First-principles data

[Boltzmann transport with scattering in proportion to the density of states (r2SCAN's bands fitted to HSE06's, with spin-orbit coupling)] Ag1 Bi1 Te2 [R3m], temperature: 300, bands: hse06, doping: 20: Seebeck coefficient at 300 K and an electron concentration of 10²⁰ cm⁻³ with a scattering rate proportional to the density of states = 0.0 μV/K, S (p = 10²⁰ cm⁻³, T = 300 K, τ⁻¹ ∝ DOS) = -19 μV/K